{"formula": "NiPd8Be7", "sg": "Pm-3m", "xc": "DFT (r2SCAN)", "net magnetic moment μ [μB per atom]": 0.00}
{"formula": "LiCoGe", "sg": "P4/nmm", "xc": "DFT (r2SCAN)", "net magnetic moment μ [μB per atom]": 0.00}
{"formula": "Ca2PbTe3", "sg": "I4/mmm", "xc": "r2SCAN+rVV10", "net magnetic moment μ [μB per atom]": 0.00}
{"formula": "Eu3Cu2Se4", "sg": "P-3m1", "xc": "DFT (r2SCAN)", "remark": "the magnetic order is undecided", "net magnetic moment μ [μB per atom]": 2.33}
{"formula": "Cr2HfGeSe6", "sg": "Fdd2", "xc": "DFT (r2SCAN)", "net magnetic moment μ [μB per atom]": 0.60}
{"formula": "BaMn2O3", "sg": "Fdd2", "xc": "DFT (r2SCAN)", "net magnetic moment μ [μB per atom]": 0.00}
{"formula": "CuMgMnGaO4", "sg": "I-4", "xc": "HSEsol", "remark": "the magnetic order is undecided", "net magnetic moment μ [μB per atom]": 0.62}
{"formula": "La2SnO5", "sg": "P-3m1", "xc": "r2SCAN+rVV10", "net magnetic moment μ [μB per atom]": 0.00}